Calculated properties

Formula  Space group  Case  Method  Remark  Result
CsCl-type ScCo  -  -  SCAN+rVV10  doubtful: the moment doesn't fit the electron count, so bands are partly filled on this k-mesh  largest local spin magnetic moment μ_spin 1.100 Bohr magnetons
KTbS2  R-3m  Sr substituting for Tb, 1 in 7  HSE06 hybrid DFT  -  calculated electronic gap between occupied and empty levels 0.000 eV; net magnetic moment of the simulation cell (spin only) 35 Bohr magnetons; largest local spin magnetic moment μ_spin 5.901 Bohr magnetons
MgCd3Se3Te(11-20)  P3m1, #156  6.5 Å thick film  DFT (PBEsol)  -  conduction band minimum below the vacuum level 3.85 eV
Sb4SeSTe4  Pm, #6  -  vdW-DF3-opt2  -  E_mix (ref. Sb2SeTe2 and Sb2STe2, both P2/m) -0.236 meV/atom
AgCu15Al4  P4/mmm  -  MS-B86bl  doubtful: it includes the strain energy of another functional's geometry  formation enthalpy -0.16 eV/atom
Rb3NbS2Te2  Fmm2, #42  -  MS1  -  formation enthalpy -1.10 eV/atom
LiCoPO4  C2/c  neutral P-on-Li antisite, 42-atom cell, from the pure elements  DFT (PBEsol)  -  defect formation enthalpy ΔH_f 5.95 eV
Ba2Pd3AgIn4 intermetallic  C222, #21  neutral Pd vacancy defect (Vac_Pd) (4-fold site), periodic cell with 30 atoms  r2SCAN+SOC  -  density of electronic states g(E) within roughly 0.4 eV on either side of the Fermi level 0.586 states/eV per atom